Calculated properties

[r2SCAN] single Br atom inserted into amorphous Ti42Si8N50, in one cell, at the most stable site, with nearby atoms Ti 2.53, Ti 2.61, Ti 2.65, N 2.80, Ti 2.81 Å away (remark: a most stable site has a host atom moved to another place, and a lower one may have been missed; a learned potential made the glass): Bader charge on Br = -0.67 e, est. partial vol. of Br = 7.9 Å^3, maximum host-atom displacement (N atom) = 4.31 angstrom
[r2SCAN on r2SCAN+rVV10 geometries] (101) face of alpha-cristobalite (SiO2) bearing 4.9 NH2 groups per square nanometer, Br atom (no bond to the surface; accepting 2 H bonds from N) of reacted HBr (split into Br (with no bond to the surface) and H (on N)), coverage 0.61 × 10¹⁴ cm⁻² (remark: one of several forms of this termination; the surface is metastable, as it has a lower form; other products may be lower): ground-state Bader charge of Br = -0.77 e, q_Bader(Br) with the core hole (hole charge included) = 0.06 e, extra electrons in the adsorbate's Bader volumes with the core hole relative to the ground state (overestimate of charge transfer) = 0.17